formula	space group	system	theory	remark	result
HfC (hafnium(IV) carbide)	No. 225	silicon impurity atoms dissolved, chemical-potential range limited by precipitation of the pure elements or by vacancies forming spontaneously, without other compounds as competing phases	PBEsol on r2SCAN geometries	the same calculation in r2SCAN missed its lab check	Q (V_C mechanism, equilibrium, Hf-rich, from the most stable site) 2.88 eV; equilibrium activation energy for diffusion by the C vacancy mechanism, relative to its most stable site (C-rich limit) 4.10 eV
MoC (molybdenum monocarbide)	No. 187	platinum impurity atoms dissolved, chemical-potential range limited by precipitation of the pure elements or by vacancies forming spontaneously, without other compounds as competing phases	DFT (r2SCAN)	this method missed its lab check; this route is in doubt	Q (V_C mechanism, equilibrium, Mo-rich, from the most stable site) 7.57 eV; equilibrium activation energy for diffusion by the C vacancy mechanism, relative to its most stable site (C-rich limit) 8.85 eV
TaC (tantalum(IV) carbide)	No. 225	bismuth impurity atoms dissolved, chemical-potential range limited by precipitation of the pure elements or by vacancies forming spontaneously, without other compounds as competing phases	DFT (r2SCAN)	this method missed its lab check; may not be converged with the cell's size; this route is in doubt	Q (V_C mechanism, equilibrium, Ta-rich, from the most stable site) 6.30 eV; equilibrium activation energy for diffusion by the C vacancy mechanism, relative to its most stable site (C-rich limit) 8.19 eV